Computed values

- amorphous gallium zinc oxide with an atomic Ga:Zn ratio of 1:1, O atom (bonded to 2 Ga and 1 Zn; 3.74 Å from the defect) at an O vacancy holding one H (charge +1; as H on metal; the missing O was bonded to 2 Ga and 1 Zn; nearest metals Ga at 1.8 Å, Zn at 2.0 Å, Ga at 2.8 Å, Ga at 3.5 Å and Ga at 3.6 Å): HSE06 on r2SCAN geometries (remark: such values missed their lab check; a learned potential made the glass) quadrupole coupling C_Q of ¹⁷O 5.80 MHz
- the reaction Si2H6* → 2 SiH3* on Si-terminated NbSi2(10-12) precovered with 16.3 F per nm², 1.53 nm² cell: rev-vdW-DF2 (remark: not checked against measurements; the surface itself rearranges; it may split as it lands; the layer rearranges into a higher form than its reference, and a lower one may exist; the layer has a lower arrangement that the search missed; may include a further rebuilding of the surface) reaction energy (each species adsorbed separately) 1.06 eV
- 4H-SiC in P63mc, Si on C's site next to interstitial O, 4H polytype, charge +1, spin 1/2, on the quasi-cubic site of C, about C1 symmetry, nucleus: Si with 1 O at 1.65 Å and 3 C at 1.85 to 1.86 Å, 2.79 Å from the atom with the most spin: HSE (remark: this charge is never the stable one) net spin on the atom (in its Voronoi cell) 0.021 electrons, net s spin on the atom (in its PAW sphere) 0.005 electrons, net p spin on the atom (in its PAW sphere) 0.015 electrons, net d spin on the atom (in its PAW sphere) 0.003 electrons
- amorphous indium gallium oxide with an atomic In:Ga ratio of 1:2, O atom (neighbours Ga at 1.80 Å (which has 3 O), In at 2.10 Å (6 O), In at 2.24 Å (7 O); 2.86 Å from the defect) at an O vacancy with one H 2.4 Å away (charge 0; as H on metal; the missing O was bonded to 2 In and 1 Ga; the metals nearest to the vacant site are Ga at 1.7 Å, In at 2.0 Å, In at 2.6 Å, In at 3.1 Å and Ga at 3.5 Å): LAK on r2SCAN geometries (remark: not checked against measurements; a learned potential made the glass; this form is never the stable one in HSE06) isotropic ¹⁷O hyperfine coupling -50.6 MHz, principal ¹⁷O hyperfine value (smallest in size) -39.8 MHz, principal ¹⁷O hyperfine value (middle in size) -40.1 MHz, principal ¹⁷O hyperfine value (largest in size) -71.9 MHz
- monoclinic HfO2 in P21/c, Sn on Hf's site next to Sr on Hf's site, charge -1, spin 1/2, about C1 symmetry, nucleus: O with 1 O at 2.12 Å and 3 Hf at 2.14 to 2.19 Å, with the most spin: r2SCAN on HSE06 geometries (remark: this charge is never the stable one; in a test radical the isotropic part was over 25% off the all-electron value) isotropic ¹⁷O hyperfine coupling a -97.4 MHz, axial ¹⁷O hyperfine coupling b (A∥ = a + 2b) -83.0 MHz
- cubic gallium(III) arsenide, defect pair of a N-for-As substitution and a Sn-for-Ga substitution, charge 0, spin 1/2, about C3v symmetry, nucleus: Ga with 4 As at 2.45 to 2.47 Å, 5.95 Å from the atom with the most spin, mean of 3 alike: HSE net spin on the atom (in its Voronoi cell) 0.005 electrons, net s spin on the atom (in its PAW sphere) 0.002 electrons, net p spin on the atom (in its PAW sphere) 0.003 electrons
- the gas-phase abstraction Ta(CH3)3Cl2 + Br → Ta(CH2)(CH3)2Cl2 + HBr: ωB97M-V//ωB97X-D3(BJ) Eckart tunneling factor at the highest transition state (100 °C) 1, Eckart tunneling factor at the highest transition state (200 °C) 1, Eckart tunneling factor at the highest transition state (300 °C) 1, Eckart tunneling factor at the highest transition state (400 °C) 1
- O2 as a molecular interstitial in an amorphous oxide with cation composition In:Zn = 1:2, at a site beside a void where it rests at charge 0 as a triplet O2 molecule, with O bonded to Zn at 2.25 Å, Zn at 2.41 Å, and O bonded to no metal, Fermi level at the conduction band minimum, against O2 gas: DD-PBE0 (remark: a learned potential made the glass; not checked against measurements, and a related check on crystals missed; without dispersion; one site in one model) formation energy (charge -2) -0.23 eV